Simulation summary

RPBE gives β-BiPd a calculated band gap of 0.00 eV. Experiment gives it a band gap of 0 eV (orthorhombic, a metal, no gap).
r2SCAN gives Mg₂ZrSnO₆ (space group P4/mmm) (remark: doubtful) a directional harmonic mean hole mass ⟨1/mh*⟩⁻¹ of 1.431 m_0.
r2SCAN gives InPO₄ (space group Cmmm) a crystallographic density Dx of 5.832 g/cm3, an average nearest-neighbour interatomic distance of 1.768 Å, a unit-cell parameter a of 6.249 Å, a b-axis lattice constant of 6.658 Å, a c-axis length of 2.871 Å and an average P-site bond length (6 nearest neighbors) of 1.761 Å. When InPO4 (Cmcm) is measured, the density is 4.9 g/cm³.
r2SCAN gives CdIn₂SnO₆ (space group P6̄m2) (on the lattice of CdIn2GeO6) a density of electronic states g(E) within roughly 0.2 eV on either side of the Fermi level of 0.099 states/eV per atom.
GLLB-SC gives InGa₂P₃ (space group Imm2) a calculated minimum direct band gap of 2.288 eV.
PET-OMat-S (machine-learned potential) gives TaVC (space group P3m1) (remark: without LO-TO splitting) a top zone-centre optical mode of 628 1/cm.
LDA gives W₄GaTe₈ (space group F4̄3m) (remark: doubtful: the average over energy may be far from the value at the Fermi level itself, and can even change the other way) a density of electronic states g(E) within roughly 0.4 eV on either side of the Fermi level of 0.404 states/eV per atom.
PBEsol predicts that Mn₃PtO (space group P4̄m2) (+1.6% uniaxial strain along [110]) has a cell volume per atom of 11.9 Å^3/atom.
RPBE predicts that Ag₂TaNbO₆ (space group P4/mmm) (on the lattice of K2TaNbO6) has a calculated band gap of 1.66 eV.
MACE-MPA-0 (machine-learned potential) predicts that ScSn₂NbO₆ (space group Amm2) has a shear modulus (VRH average) of 29.02 GPa and a VRH Young's modulus of 78.41 GPa.
PBE gives InAlPSb (space group P4̄m2) (remark: doubtful: it includes the strain energy of another functional's geometry) a ΔHf of -0.22 eV/atom.
PBE predicts that TiGeO4 (space group Cmmm) (-2% biaxial strain in the (100) plane) has a unit-cell parameter a of 6.529 Å, a b-axis lattice constant of 6.375 Å, a c-axis length of 2.862 Å, a crystallographic density Dx of 5.144 g/cm3, an average nearest-neighbour interatomic distance of 1.907 Å and a shortest center-to-vertex distance in the Ti coordination polyhedron of 1.935 Å.
r2SCAN gives Nd2MnO4 (space group Fmmm) (on the lattice of Nd2CoO4) (remark: doubtful: the result may have an error that comes from the set-up or the analysis) a largest local magnetic moment (spin contribution) of 3.116 Bohr magnetons.
vdW-DF predicts that CoNi₃Si₈ (space group Cmmm) (-3% uniaxial strain along [001]) has a density of electronic states g(E) within roughly 0.4 eV on either side of the Fermi level of 0.224 states/eV per atom.
PBE gives Sr₂SnTiO₆ (space group Pmm2) a frequency of the lowest Γ-point optical mode (negative values denote imaginary frequencies) of -155.1 1/cm and an ε∞ (isotropic average) of 4.846.
PBE+D3(BJ) gives Zn₂NCl (space group P3m1) (remark: doubtful) a shear modulus (VRH average) of 16.66 GPa, a VRH Young's modulus of 44.84 GPa, a second-order elastic constant C11 of 128.6 GPa, a second-order elastic constant C12 of 71.37 GPa, a second-order elastic constant C13 of 12.94 GPa and a second-order elastic constant C33 of 53.81 GPa.
PBEsol predicts that VIrSi (space group F4̄3m) has a ΔHf of -0.61 eV/atom.
PBE gives AlInSiGeO₇ (space group P1) a cell volume per atom of 11.5 Å^3/atom.
r2SCAN gives SnZnO₂ (space group P4mm) a me* of 0.52 m_0.
rev-vdW-DF2 gives GeBi₂Te₄ (space group R3̄m) (+1% biaxial strain in the (0001) plane) a me* of 0.12 m_0.
rev-vdW-DF2 predicts that SrSn₃O₄ (space group Cm) (remark: doubtful) has a directional harmonic mean hole mass ⟨1/mh*⟩⁻¹ of 1.187 m_0.
PET-MAD-S 1.6 (machine-learned potential) gives TaTi₂C₃ (space group P3̄m1) a cell volume per atom of 10.5 Å^3/atom.
WC predicts that Pb₃S₂Se (space group I4/mmm) has a me* of 0.13 m_0.
LDA predicts that Pt₃Se₄Te₂ (space group P3m1) has a ΔHf of -0.38 eV/atom.